Calculated properties

At the r²SCAN level, Ge$_2$HfO$_6$ (space group No. 162) shows a theoretical density of 7.49 g/cm^3, a decomposition energy (negative if stable) of 27 meV atom⁻¹ and a cohesive energy E$_c$ of 5.91 eV atom⁻¹.
At the r²SCAN+U+rVV10 level, CuMgTeSe3O10 (space group P1) shows a theoretical density of 4.73 g/cm^3 and a decomposition energy (negative if stable) of 37 meV atom⁻¹.
At the r²SCAN level, CsLiLu$_{10}$Na$_4$O$_{18}$ (space group No. 12) shows a theoretical density of 7.31 g/cm^3, a decomposition energy (negative if stable) of 43 meV atom⁻¹ and a cohesive energy E$_c$ of 6.22 eV atom⁻¹.
At the r²SCAN level, F$_2$Hg$_3$O$_2$ (space group No. 135) shows a theoretical density of 8.76 g/cm^3, a decomposition energy (negative if stable) of 109 meV atom⁻¹ and a cohesive energy E$_c$ of 2.09 eV atom⁻¹.
According to r²SCAN, CsIr$_2$Si$_2$ (space group No. 139) has a theoretical density of 7.84 g/cm^3, a cohesive energy E$_c$ of 5.36 eV atom⁻¹ and a DOS(E$_F$) of 0.49 per eV per atom.
At the r²SCAN level, As$_3$CaZn$_3$ (space group No. 186) shows a theoretical density of 5.12 g/cm^3, a cohesive energy E$_c$ of 2.71 eV atom⁻¹ and a DOS(E$_F$) of 0.314 per eV per atom.
According to r²SCAN, GeTc (space group No. 198) has a theoretical density of 9.76 g/cm^3, a decomposition energy (negative if stable) of 14 meV atom⁻¹, a cohesive energy E$_c$ of 5.23 eV atom⁻¹ and a DOS(E$_F$) of 0.76 per eV per atom.
At the r²SCAN level, Ba$_2$MgO$_3$ (space group No. 71) shows a theoretical density of 5.44 g/cm^3, a decomposition energy (negative if stable) of 189 meV atom⁻¹ and a cohesive energy E$_c$ of 5.02 eV atom⁻¹.
At the r²SCAN level, Hf5CN4 (space group R-3m) shows a theoretical density of 13.54 g/cm^3, a decomposition energy (negative if stable) of 28 meV atom⁻¹, a cohesive energy E$_c$ of 7.61 eV atom⁻¹ and a DOS(E$_F$) of 0.27 per eV per atom.
According to r²SCAN, Zr20Sb12N3Te (space group P-31m) has a theoretical density of 7.68 g/cm^3, a decomposition energy (negative if stable) of 32 meV atom⁻¹, a cohesive energy E$_c$ of 5.47 eV atom⁻¹ and a DOS(E$_F$) of 0.40 per eV per atom.
According to r²SCAN+U, LiMg2NiO4 (space group Cmce) has a theoretical density of 4.20 g/cm^3 and a decomposition energy (negative if stable) of 14 meV atom⁻¹.
At the r²SCAN level, dimagnesium silicate (Mg$_2$SiO$_4$) (space group No. 51) shows a theoretical density of 3.39 g/cm^3, a decomposition energy (negative if stable) of 77 meV atom⁻¹ and a cohesive energy E$_c$ of 5.77 eV atom⁻¹. In the lab, Mg2SiO4 (forsterite, Pnma) shows a density of 3.22 g/cm³ (theoretical density).
According to r²SCAN, Ba$_{10}$K$_2$O$_{19}$Si$_4$ (space group No. 83) has a theoretical density of 5.16 g/cm^3, a decomposition energy (negative if stable) of 44 meV atom⁻¹ and a cohesive energy E$_c$ of 5.71 eV atom⁻¹.
At the r²SCAN level, Ag$_{11}$BeMg$_4$ (space group No. 63) shows a theoretical density of 7.89 g/cm^3, a decomposition energy (negative if stable) of 59 meV atom⁻¹, a cohesive energy E$_c$ of 2.71 eV atom⁻¹ and a DOS(E$_F$) of 0.27 per eV per atom.
According to optB86b-vdW, realgar (arsenic monosulfide) (space group No. 14) has a theoretical density of 3.62 g/cm^3 and a decomposition energy (negative if stable) of -11 meV atom⁻¹. Experimentally, it has a density of 3.56 g/cm³ (realgar, specific gravity).
At the r²SCAN level, CoCuGa$_2$Y$_2$ (space group No. 26) shows a theoretical density of 6.55 g/cm^3, a decomposition energy (negative if stable) of 37 meV atom⁻¹, a cohesive energy E$_c$ of 4.26 eV atom⁻¹ and a DOS(E$_F$) of 0.60 per eV per atom.